1. amorphous SiO₂ with 4.1×10¹⁴ OH/cm², reaction [C2H3O2]* + WF6 → F* + [C2H3O2]WF5 at a full inhibitor layer of acetic acid (bound by AcOH + OH* → C2H3O2* + H2O; 3.4 per nm²), less one molecule per cell,, simulation cell cross-section 1.45 nm²: r2SCAN+rVV10 (remark: an unconfirmed saddle; one patch of a glass that a learned potential made; the slab has a lower form) W–O distance of the forming or breaking bond in the activated complex 2.05 Å, F–Si distance of the forming or breaking bond in the activated complex 2.00 Å, W–F distance of the forming or breaking bond in the activated complex 2.06 Å, O–Si distance of the forming or breaking bond in the activated complex 2.80 Å
2. gaseous FeCpH(CO), name: carbonyl(cyclopentadienyl)hydridoiron: r2SCAN-D4//ωB97X-D3(BJ) (remark: not checked against measurements) adiabatic IP (cation undergoes rearrangement) 7.35 eV, vertical electron affinity (VEA) 1.06 eV, adiabatic electron affinity 1.34 eV, first VDE of the corresponding monoanion 1.38 eV
3. amorphous ternary oxide containing gallium and zinc in a mole ratio of 2 to 1, Zn atom (bonded to 4 O; to 5 O without the defect; 2.43 Å from the defect) at interstitial H (charge +1; as a hydroxyl; nearest metals Zn at 2.2 Å, Zn at 2.4 Å, Zn at 2.5 Å, Ga at 2.7 Å and Zn at 2.9 Å): DFT (r2SCAN) (remark: such values missed their lab check; a learned potential made the glass) C_Q(⁶⁷Zn) -21.3 MHz, quadrupolar asymmetry parameter ηQ 0.77
4. amorphous In-Ga-Zn-O (In:Ga:Zn = 1:3:6), O atom (bonded to 1 In and 2 Ga; 3.38 Å from the defect) at an O vacancy (charge +2; the missing O was bonded to 1 Ga and 3 Zn; nearest metals Zn at 2.1 Å, Zn at 2.4 Å, Ga at 2.5 Å, Ga at 2.9 Å and Zn at 3.2 Å): LAK on r2SCAN geometries (remark: such values missed their lab check; a learned potential made the glass; the structure isn't a minimum in HSE06; includes a lasting rearrangement of the glass) C_Q(¹⁷O) 4.51 MHz
5. single molybdenum adatom on the clean (100) surface of silicon with a p(2×2) buckled-dimer reconstruction: r2SCAN+rVV10 (remark: this method missed its lab check on barriers; it lies within the top layers, so is no ordinary adatom; probably depends on the cell's size; assumes that the spin changes freely along the path) Ea for hopping along the fast-diffusion direction 1.305 eV
6. NMe3 adsorbed on 4H-SiC(0001), with one OH on each top Si atom, molecularly adsorbed at 1.02 per nm²: HSE06-D3//r2SCAN+rVV10 (remark: not checked against measurements; an idealized termination) adsorption energy, negative when adsorption is favourable -0.57 eV
7. InGaZnO₄ (amorphous, quench rate = 270 K/ps), Zn atom (bonded to 4 O; to 5 O without the defect; 3.71 Å from the defect) at an O vacancy holding one H (charge +1; as H on metal; the missing O was bonded to 1 In, 1 Ga and 2 Zn; nearest metals Ga at 1.9 Å, In at 2.2 Å, Zn at 2.3 Å, Zn at 2.5 Å and Zn at 3.6 Å): DFT (r2SCAN) (remark: not checked against measurements; a learned potential made the glass; includes a lasting rearrangement of the glass; without the cell's charged background, about 0.2 eV higher per unit of positive charge; with the core hole its sign may differ) initial-state Zn 1s core-level binding energy shift relative to the Zn average in the defect-free film 0.36 eV, Zn 1s binding energy shift without final-state effects, relative to the same atom in the absence of the defect 0.09 eV
8. gaseous Ru(SiH3)2(CO)3: ωB97X-D3(BJ) magnitude of the dipole moment 2.41 D
9. F-doped amorphous Ga-Zn-O (one F_O, Ga:Zn = 1:1), O site, original bond lengths 1.79 Å (Ga), 1.90 Å (Zn), 1.95 Å (Zn), Fermi energy at the CBM, relative to ½F₂ and ½O₂: DFT (r2SCAN) (remark: a learned potential made the glass; not checked against measurements; one site in one model; in a larger cell the conduction band may take its electrons; includes a lasting rearrangement of the glass) E_f (q = -1) 0.65 eV
10. TaN (P-6m2, #187), structure type WC, uniaxial strain ⊥ (11-20), laterally clamped: DFT (r2SCAN) strain energy at 1.2% tensile strain 3.2 meV/atom, strain energy at 3% tensile strain 19.1 meV/atom, strain energy at 6% tensile strain 72.1 meV/atom, strain energy at 9% tensile strain 152.6 meV/atom, strain energy at 12% tensile strain 254.5 meV/atom, strain energy at 15% tensile strain 372.8 meV/atom
11. amorphous In-Ga-Zn-O (In:Ga:Zn = 4:1:1), In atom (bonded to 5 O; 3.80 Å from the defect) at an O vacancy holding one H (charge +1; as H on metal; the missing O was bonded to 1 In and 2 Ga; nearest metals Ga at 1.8 Å, In at 2.3 Å, Ga at 2.7 Å, In at 3.6 Å and In at 3.6 Å): HSE06 on r2SCAN geometries (remark: such values missed their lab check, which had only other elements; a learned potential made the glass) ¹¹⁵In quadrupolar coupling constant C_Q -163 MHz
12. Al₃Sc (111) surface (Pm-3m, #221): r2SCAN+rVV10//rev-vdW-DF2 (remark: not checked against measurements) WF 4.42 eV
13. Σ7 (111) twist grain boundary in diamond-cubic C: DFT (r2SCAN) (remark: not checked against measurements; the cut leaves faces that lie above the crystal's plain ones) interfacial work of separation 7.51 J m⁻²
14. the reaction Ir(CH2CCH2)(CO)3* → Ir(CO)3* + CH2CCH2* on Ir(111): optB88-vdW//rev-vdW-DF2 (remark: the same calculation in rev-vdW-DF2 missed its lab check; a lower path, on which other bonds change too, may exist) forward activation barrier from the adsorbed reactant 0.90 eV
15. W (Im-3m, #229), unsupported Ø 0.43 nm nanowire with [110] axial orientation, made, 4 atoms per unit cell: DFT (r2SCAN) broken-bond fraction of the ideal bulk-truncated structure (bulk bonds ≤ 3.3 Å) 64 %, share of atoms with fewer nearest neighbours than in the bulk (ideal cut) 100 %
16. Al(CH3CH(CH2)CH3)3 adsorbed on Al-terminated θ-CuAl2(001) precovered with 21.9 Cu per nm², cell cross-section 1.83 nm^2: optB88-vdW//rev-vdW-DF2 (remark: the same calculation in rev-vdW-DF2 missed its lab check on clean surfaces; the layer has a lower arrangement that the search missed; the layer is metastable) surface binding energy of the adsorbate, Eb (negative if bound) -2.33 eV
17. beta-Ga2O3 (C2/m), As on O's site, charge -1, on the O site with 3 Ga at 1.84 to 1.94 Å, atom: O with 4 Ga at 1.83 to 2.18 Å, 3.0 Å from the defect: DFT (r2SCAN) ground-state Bader charge of O -1.31 e, change in O Bader charge relative to the perfect crystal 0.00 e
18. WC (P-6m2, #187), unsupported Ø 0.85 nm nanowire with [2-1-10] axial orientation, made, W₈C₈ per period, 16 atoms in total: PBEsol on rescaled r2SCAN geometries (remark: this method missed its lab check on elements' work functions) workfunction ϕ 4.81 eV
19. amorphous In-Ga-Zn-O (In:Ga:Zn = 2:2:1), O atom (bonded to 2 In and 1 Ga at 1.84 to 2.30 Å), pristine, quenched model 1: DFT (r2SCAN) (remark: such values missed their lab check; a learned potential made the glass) C_Q(¹⁷O) 5.17 MHz, quadrupolar asymmetry parameter ηQ 0.37
20. the aqueous equilibrium [Cu(H2O)4]⁺ + C3H2O4²⁻ ⇌ [Cu(C3H2O4)(H2O)2]⁻ + 2 H2O, ligand, in any protonation state: malonate: r2SCAN-D4/SMD//B3LYP-D4 with 12 explicit outer waters (remark: the same calculation in ωB97M-V/SMD missed its lab check; the method's mean absolute error on like measurements is 1.9 log units) log K for binding at 25 °C 4.8
21. rutile TiO₂, Cu_{Ti}, charge -1, spin 1, about D2h symmetry, nucleus: Ti with 6 O at 1.92 to 2.00 Å, 3.54 Å from the atom with the most spin, mean of 4 alike: PBEsol on HSE06 geometries (remark: hardly checked against measurements for such a metal) isotropic hyperfine parameter a for ⁴⁷Ti -0.14 MHz, dipolar hyperfine constant T for ⁴⁷Ti (A∥ = a_iso + 2T) -0.30 MHz
22. o-phase Hf₀.₅Zr₀.₅O₂ with W(001) top and bottom electrodes and 6.0 added O per nm², O atom (bonded to 2 W at 2.07 to 2.54 Å and 2 Zr at 2.09 to 2.18 Å; 1.7 Å into the orthorhombic Hf0.5Zr0.5O2 from the electrode's outer plane that the polarization points towards) in a stack: PBEsol ΔSCF on r2SCAN geometries (remark: atoms' shifts narrowly missed their lab check; one small model of the interface; the stack has a lower, rebuilt form; the oxide's binding energies are probably too high) O 1s core-electron binding energy (CEBE) from the Fermi level, with one-line calibration to experiment 530.85 eV
23. the aqueous cleavage of the Si-N bond of Si(OH)3-NHSi(CH3)3 (a cluster model of SiCN) by HF2⁻, 3 further explicit waters, etchant at 1 mol/L, associative path: r2SCAN-D4/SMD//B3LYP-D4 (remark: this method missed its lab check; the change with temperature is unreliable; ωB97M-V's Si-N barriers are far below those from measured etch rates) log₁₀(k_TST/s⁻¹) per bond (80 °C, [etchant] = 1 M) 5.5
24. gaseous RuMeF3, name: trifluoro(methyl)ruthenium: ωB97M-V//ωB97X-D3(BJ) (remark: not checked against measurements; a ground state's spin is unsure; spin-contaminated; lacks the spin-orbit correction) adiabatic IP (cation undergoes rearrangement) 9.72 eV